DFT results

[ωB97M-V/SMD//B3LYP-D4] H₃O⁺-mediated Sn–O bond hydrolysis in Sn(OH)F₂–OSn(OH)₃ (SnO₂ cluster model) in aqueous solution, 1 M etchant, +3 explicit H2O, hydrolytic cleavage (remark: this method missed its lab check; includes the metal's uptake of water; the metal may hold too few waters; forms with a further bridge, which can be much lower, were left out): E_elec(RC) rel. to isolated reactants = -216.3 kJ/mol, electronic energy of the Sn–O bond-breaking TS with respect to the isolated reactants = -157.6 kJ/mol, electronic energy change from the isolated reactants to the product complex = -178.0 kJ/mol
[r2SCAN-D4/SMD//B3LYP-D4 with no outer waters] complexation reaction [ReO₃(OH)(H₂O)] + C₆H₈O₇ ⇌ [ReO₂(C₆H₆O₇)(OH)(H₂O)] + H₂O in aqueous medium, ligand, in any protonation state: citrate (remark: not checked against measurements, and ωB97M-V/SMD's mean absolute error on binding constants is 9.3 log units): logarithmic equilibrium constant log K at 25 °C = 0.0